## Co₃Cr₄(PO₄)₆ (space group #2), at 300 K
r²SCAN+U results
κ_lat: 6.0 W/(m K)
lattice thermal conductivity κl in the absence of isotopic disorder: 6.0 W/(m K)
lattice thermal conductivity at a crystallite size of 100 nm: 3.9 W/(m K)
phonon thermal diffusivity: 2.4 mm²/s
constant-volume heat capacity: 2.48 MJ/(m³ K)
anharmonic phonon linewidth as a percentage of phonon frequency (weighted by heat capacity): 1.3

## orthorhombic CaTa₂O₆, at 300 K
r²SCAN results
lattice thermal conductivity along the a axis: 4.3 W/(m K)
b-direction phonon thermal conductivity kph: 9.9 W/(m K)
LTC along the c-axis: 3.7 W/(m K)

## MnTaWO₆ (space group #102), at 600 K
r²SCAN+U results
κ_lat: 3.4 W/(m K)
lattice thermal conductivity κl in the absence of isotopic disorder: 3.4 W/(m K)
lattice thermal conductivity at a crystallite size of 100 nm: 2.8 W/(m K)
phonon thermal diffusivity: 1.0 mm²/s
constant-volume heat capacity: 3.29 MJ/(m³ K)
anharmonic phonon linewidth as a percentage of phonon frequency (weighted by heat capacity): 5.7

## Zn₂ScSbO₆ (space group #146), at 300 K
r²SCAN results
κ_lat: 4.6 W/(m K)
lattice thermal conductivity κl in the absence of isotopic disorder: 4.7 W/(m K)
lattice thermal conductivity at a crystallite size of 100 nm: 3.2 W/(m K)
phonon thermal diffusivity: 1.6 mm²/s
constant-volume heat capacity: 2.88 MJ/(m³ K)
anharmonic phonon linewidth as a percentage of phonon frequency (weighted by heat capacity): 2.7

## double perovskite Mn₂CrSbO₆, at 300 K
r²SCAN+U results
κ_lat: 4.5 W/(m K)
lattice thermal conductivity κl in the absence of isotopic disorder: 4.5 W/(m K)
lattice thermal conductivity at a crystallite size of 100 nm: 3.1 W/(m K)
phonon thermal diffusivity: 1.5 mm²/s
constant-volume heat capacity: 3.00 MJ/(m³ K)
anharmonic phonon linewidth as a percentage of phonon frequency (weighted by heat capacity): 2.7

## Mg2SnVO6 (space group P1), at 300 K
r²SCAN+U results
lattice thermal conductivity along the a axis: 9.8 W/(m K)
b-direction phonon thermal conductivity kph: 10 W/(m K)
LTC along the c-axis: 9.8 W/(m K)

## Na₄TlIn₃O₈ (space group #166), at 600 K
r²SCAN results
κ_lat: 2.9 W/(m K)
lattice thermal conductivity κl in the absence of isotopic disorder: 2.9 W/(m K)
lattice thermal conductivity at a crystallite size of 100 nm: 2.4 W/(m K)
phonon thermal diffusivity: 0.94 mm²/s
constant-volume heat capacity: 3.13 MJ/(m³ K)
anharmonic phonon linewidth as a percentage of phonon frequency (weighted by heat capacity): 6.6

## ZnCr₂O₄ (space group #227), at 600 K
r²SCAN+U results
κ_lat: 20 W/(m K)
lattice thermal conductivity κl in the absence of isotopic disorder: 20 W/(m K)
lattice thermal conductivity at a crystallite size of 100 nm: 10 W/(m K)
phonon thermal diffusivity: 5.4 mm²/s
constant-volume heat capacity: 3.67 MJ/(m³ K)
anharmonic phonon linewidth as a percentage of phonon frequency (weighted by heat capacity): 1.3

## Ba₂ZnGeO (space group #11), at 300 K
r²SCAN+rVV10 results
κ_lat: 1.5 W/(m K)
lattice thermal conductivity κl in the absence of isotopic disorder: 1.5 W/(m K)
lattice thermal conductivity at a crystallite size of 100 nm: 1.1 W/(m K)
phonon thermal diffusivity: 0.98 mm²/s
constant-volume heat capacity: 1.53 MJ/(m³ K)
anharmonic phonon linewidth as a percentage of phonon frequency (weighted by heat capacity): 4.4

## Mg₂InTaO₆ (space group #146), at 600 K
r²SCAN results
κ_lat: 4.1 W/(m K)
lattice thermal conductivity κl in the absence of isotopic disorder: 4.1 W/(m K)
lattice thermal conductivity at a crystallite size of 100 nm: 3.1 W/(m K)
phonon thermal diffusivity: 1.2 mm²/s
constant-volume heat capacity: 3.42 MJ/(m³ K)
anharmonic phonon linewidth as a percentage of phonon frequency (weighted by heat capacity): 3.9

## MnCr₂SnO₆ (space group #146), at 600 K
r²SCAN+U results
lattice thermal conductivity along the a axis: 7.0 W/(m K)
b-direction phonon thermal conductivity kph: 7.0 W/(m K)
LTC along the c-axis: 6.9 W/(m K)

## Ag₂Ga₂Se₃S (space group #5), at 300 K
r²SCAN results
κ_lat: 0.58 W/(m K)
lattice thermal conductivity κl in the absence of isotopic disorder: 0.58 W/(m K)
lattice thermal conductivity at a crystallite size of 100 nm: 0.51 W/(m K)
phonon thermal diffusivity: 0.35 mm²/s
constant-volume heat capacity: 1.64 MJ/(m³ K)
anharmonic phonon linewidth as a percentage of phonon frequency (weighted by heat capacity): 5.0

## SrCaCu₂F₈ (space group #82), at 300 K
r²SCAN results
lattice thermal conductivity along the a axis: 2.0 W/(m K)
b-direction phonon thermal conductivity kph: 2.0 W/(m K)
LTC along the c-axis: 1.5 W/(m K)

## anticotunnite Li₂S, at 300 K
r²SCAN results
κ_lat: 1.9 W/(m K)
lattice thermal conductivity κl in the absence of isotopic disorder: 1.9 W/(m K)
lattice thermal conductivity at a crystallite size of 100 nm: 1.7 W/(m K)
phonon thermal diffusivity: 0.77 mm²/s
constant-volume heat capacity: 2.44 MJ/(m³ K)
anharmonic phonon linewidth as a percentage of phonon frequency (weighted by heat capacity): 7.1

## PdAuTeO₆ (space group #15), at 300 K
r²SCAN results
κ_lat: 11 W/(m K)
lattice thermal conductivity κl in the absence of isotopic disorder: 11 W/(m K)
lattice thermal conductivity at a crystallite size of 100 nm: 6.6 W/(m K)
phonon thermal diffusivity: 4.5 mm²/s
constant-volume heat capacity: 2.50 MJ/(m³ K)
anharmonic phonon linewidth as a percentage of phonon frequency (weighted by heat capacity): 0.84

## Ga₂SeS₂ (space group #9), at 300 K
r²SCAN results
lattice thermal conductivity along the a axis: 6.1 W/(m K)
b-direction phonon thermal conductivity kph: 5.6 W/(m K)
LTC along the c-axis: 8.9 W/(m K)

## Ca5Bi3F (space group I4/mcm), at 600 K
r²SCAN+rVV10 results
lattice thermal conductivity along the a axis: 0.57 W/(m K)
b-direction phonon thermal conductivity kph: 0.57 W/(m K)
LTC along the c-axis: 0.62 W/(m K)

## SiS2-type BeCl₂, at 300 K
r²SCAN+rVV10 results
κ_lat: 4.8 W/(m K)
lattice thermal conductivity κl in the absence of isotopic disorder: 5.0 W/(m K)
lattice thermal conductivity at a crystallite size of 100 nm: 4.0 W/(m K)
phonon thermal diffusivity: 3.1 mm²/s
constant-volume heat capacity: 1.56 MJ/(m³ K)
anharmonic phonon linewidth as a percentage of phonon frequency (weighted by heat capacity): 2.8

## LuAlO₃ (space group #62), at 300 K
r²SCAN results
κ_lat: 11 W/(m K)
lattice thermal conductivity κl in the absence of isotopic disorder: 11 W/(m K)
lattice thermal conductivity at a crystallite size of 100 nm: 6.2 W/(m K)
phonon thermal diffusivity: 3.7 mm²/s
constant-volume heat capacity: 3.02 MJ/(m³ K)
anharmonic phonon linewidth as a percentage of phonon frequency (weighted by heat capacity): 1.4
measured: thermal conductivity = 11 W/(m K) (perovskite, 298 K, undoped, average of literature values)

## Rb3Rh2Br9 (space group P63/mmc), at 300 K
r²SCAN+rVV10 results
κ_lat: 0.36 W/(m K)
lattice thermal conductivity κl in the absence of isotopic disorder: 0.36 W/(m K)
lattice thermal conductivity at a crystallite size of 100 nm: 0.33 W/(m K)
phonon thermal diffusivity: 0.27 mm²/s
constant-volume heat capacity: 1.33 MJ/(m³ K)
anharmonic phonon linewidth as a percentage of phonon frequency (weighted by heat capacity): 6.3

## SrPbGeO₄ (space group #19), at 300 K
r²SCAN results
κ_lat: 1.5 W/(m K)
lattice thermal conductivity κl in the absence of isotopic disorder: 1.5 W/(m K)
lattice thermal conductivity at a crystallite size of 100 nm: 1.2 W/(m K)
phonon thermal diffusivity: 0.71 mm²/s
constant-volume heat capacity: 2.14 MJ/(m³ K)
anharmonic phonon linewidth as a percentage of phonon frequency (weighted by heat capacity): 3.3

## MgInGaS₄ (space group #82), at 600 K
r²SCAN results
lattice thermal conductivity along the a axis: 3.5 W/(m K)
b-direction phonon thermal conductivity kph: 3.5 W/(m K)
LTC along the c-axis: 4.1 W/(m K)

## CuMnHfS₄ (space group #74), at 300 K
r²SCAN results
lattice thermal conductivity along the a axis: 4.6 W/(m K)
b-direction phonon thermal conductivity kph: 3.9 W/(m K)
LTC along the c-axis: 2.8 W/(m K)

## NiPS₃ (space group #148), at 300 K
r²SCAN+rVV10 results
κ_lat: 8.8 W/(m K)
lattice thermal conductivity κl in the absence of isotopic disorder: 8.9 W/(m K)
lattice thermal conductivity at a crystallite size of 100 nm: 5.4 W/(m K)
phonon thermal diffusivity: 4.6 mm²/s
constant-volume heat capacity: 1.90 MJ/(m³ K)
anharmonic phonon linewidth as a percentage of phonon frequency (weighted by heat capacity): 1.1